DFT results

optB88-vdW gives the (110) surface plane of CuZr2Hf (space group P4/mmm, #123) (film thickness 8.9 Å) a computed E_g of 0.0 eV.

PBEsol predicts that the (110) surface plane of ZnLa8 (space group I4/mmm, #139) (film thickness 15.1 Å) (remark: doubtful) has a mean density of states in a window of roughly ±0.2 eV centred on E_F of 1.490 states/eV per atom.

PBEsol predicts that CsFe2Se3 (space group Cmcm) has a computed E_g of 0.0 eV.

MACE-MPA-0 (machine-learned potential) gives HfZn2O4 (space group C2/m, #12) an E_form of -2.4 eV/atom.

r2SCAN+SOC predicts that ZrHfGe2As2 (space group P4mm, #99) has a mean density of states in a window of roughly ±0.4 eV centred on E_F of 0.309 states/eV per atom.

LDA gives the (010) surface of CdZn3S2Se2 (space group Cm) (5.9 Å film) an ionization potential of 5.9 eV.

LAK predicts that a neutral Hf vacancy in Hf2NiAl3 (space group R-3m) (24-atom cell, from the pure elements) (remark: doubtful: it includes the strain energy of another functional's geometry) has a defect formation enthalpy ΔH_f of 2.7 eV.

HSEsol predicts that the (010) surface plane of cotunnite-type MnF2 (film thickness 10.5 Å) (remark: not the ground state) has a net magnetization of 1.7 Bohr magnetons per atom.